{"compound": "triclinic BiNiO3", "system": "temperature: 300", "method": "r²SCAN+U", "r2SCAN+U BTE 4ph share of heat-carrying phonon scattering at T = 300 K [%]": 5.8, "phonon mean free path at 50% cumulative lattice thermal conductivity at 300 K (BTE, r2SCAN+U) [nm]": 43.5}
{"compound": "monoclinic BaMoO4", "space_group": "P2_1/c", "method": "r²SCAN+U", "r2SCAN+U BTE 4ph share of heat-carrying phonon scattering at T = 300 K [%]": 24.4}
{"compound": "rhombohedral MnZr(BO3)2", "space_group": "R-3", "system": "temperature: 300", "method": "r²SCAN+U", "r2SCAN+U BTE 4ph share of heat-carrying phonon scattering at T = 300 K [%]": 5.1, "phonon mean free path at 50% cumulative lattice thermal conductivity at 300 K (BTE, r2SCAN+U) [nm]": 23.1}
{"compound": "rhombohedral MgNiPt2O6", "space_group": "R3", "system": "temperature: 300", "method": "r²SCAN+U", "r2SCAN+U BTE 4ph share of heat-carrying phonon scattering at T = 300 K [%]": 3.8, "phonon mean free path at 50% cumulative lattice thermal conductivity at 300 K (BTE, r2SCAN+U) [nm]": 100.8}
{"compound": "orthorhombic MnVSiO4", "space_group": "Imma", "system": "temperature: 300", "method": "r²SCAN+U", "r2SCAN+U BTE 4ph share of heat-carrying phonon scattering at T = 300 K [%]": 5.0, "phonon mean free path at 50% cumulative lattice thermal conductivity at 300 K (BTE, r2SCAN+U) [nm]": 73.7}
{"compound": "monoclinic MgRh2TiO6", "space_group": "Pc", "method": "r²SCAN+U", "r2SCAN+U BTE 4ph share of heat-carrying phonon scattering at T = 300 K [%]": 3.5, "κL/CLTE ratio at T = 300 K calculated with r2SCAN+U [MW/m]": 2.02}
{"compound": "Mg4VO5", "space_group": "R-3m", "system": "temperature: 300", "method": "r²SCAN+U", "r2SCAN+U BTE 4ph share of heat-carrying phonon scattering at T = 300 K [%]": 11.2, "phonon mean free path at 50% cumulative lattice thermal conductivity at 300 K (BTE, r2SCAN+U) [nm]": 22.5, "enhancement of lattice thermal conductivity by isotopic purification at 300 K (r2SCAN+U) [%]": 9.4}
{"compound": "tetragonal TaMoO4", "space_group": "I4_1md", "system": "temperature: 300", "method": "r²SCAN+U", "r2SCAN+U BTE 4ph share of heat-carrying phonon scattering at T = 300 K [%]": 4.7, "phonon mean free path at 50% cumulative lattice thermal conductivity at 300 K (BTE, r2SCAN+U) [nm]": 83.1}
{"compound": "Cu3O2", "space_group": "Cmmm", "system": "temperature: 300", "method": "r²SCAN+U", "r2SCAN+U BTE 4ph share of heat-carrying phonon scattering at T = 300 K [%]": 17.5, "phonon mean free path at 50% cumulative lattice thermal conductivity at 300 K (BTE, r2SCAN+U) [nm]": 19.3, "enhancement of lattice thermal conductivity by isotopic purification at 300 K (r2SCAN+U) [%]": 1.6}
{"compound": "tetragonal Fe2PdF6", "space_group": "P4_2/mnm", "system": "temperature: 300, grain: 50", "method": "r²SCAN+U", "r2SCAN+U BTE 4ph share of heat-carrying phonon scattering at T = 300 K [%]": 12.7, "phonon mean free path at 50% cumulative lattice thermal conductivity at 300 K (BTE, r2SCAN+U) [nm]": 22.2, "normalised phonon thermal conductivity κph/κph,bulk at grain size d = 50 nm and T = 300 K (r2SCAN+U) [%]": 66}
{"compound": "cubic Ni6SiO8", "space_group": "Fm-3m", "system": "temperature: 300", "method": "r²SCAN+U", "r2SCAN+U BTE 4ph share of heat-carrying phonon scattering at T = 300 K [%]": 3.0, "phonon mean free path at 50% cumulative lattice thermal conductivity at 300 K (BTE, r2SCAN+U) [nm]": 97.6}
{"compound": "NiCr2O7", "space_group": "Cmcm", "system": "temperature: 300", "method": "r²SCAN+U", "r2SCAN+U BTE 4ph share of heat-carrying phonon scattering at T = 300 K [%]": 38.4, "phonon mean free path at 50% cumulative lattice thermal conductivity at 300 K (BTE, r2SCAN+U) [nm]": 2.8}